DFT results

- aqueous [Ga(C6H12NO4)(H2O)2]²⁺, octahedral, singlet, ligand bound by 2 alcohol OH, 1 amine N and 1 carboxyl O, protonated at coordinated alcohol O ×2; ligand, in any protonation state: bicinate: B3LYP-D4/C-PCM with no outer waters maximum harmonic frequency ω_max 3796 cm-1
- zirconium oxide ZrO2 in Pca2_1, orthorhombic, substitutional Rh impurity at the Zr site: DD-RSH-CAM minimum stable charge state -5 e